Computed values

[GGA-PBEsol] tetragonal NbNiAl2 (I-4m2, tetragonal), (100) slab, d_slab = 9.4 Å: E_surf = 2.0 J/m²
[PBEsol+D3] zinc-blende GaP (F-43m), (110) surface, 11.5 Å film: E_surf = 1.0 J/m² [observed: surface energy = 0.94 J/m² ((110) face, fracture energy, fracture experiments)]
[PET-OMAD-S (machine-learned potential)] anticotunnite Na2S, (010) slab, d_slab = 4.3 Å: E_surf = 0.4 J/m²
[r²SCAN] orthorhombic ordered Mo0.5W0.5Si2 (Cmmm, orthorhombic), (100) slab, d_slab = 9.0 Å (remark: doubtful: it includes the strain energy of another functional's geometry): E_surf = 2.3 J/m²
[rev-vdW-DF2] tetragonal K3PtO2 (P42/mnm, tetragonal), (100) slab, d_slab = 6.3 Å (remark: doubtful: it includes the strain energy of another functional's geometry): E_surf = 0.5 J/m²
[revPBE] trigonal PdNiIn3 (P3m1, trigonal), (11-20) slab, d_slab = 8.9 Å (remark: doubtful: it includes the strain energy of another functional's geometry): E_surf = 0.8 J/m²
[GGA-PBE] α-Co, (10-10) slab, d_slab = 13.0 Å: E_surf = 2.3 J/m² [observed: Co (β (HCP), P63/mmc): mean surface energy = 2.1 J/m²]
[PET-OMat-S (machine-learned potential)] Ta2W3 (Fmmm), (010) surface, 4.6 Å film: E_surf = 2.8 J/m²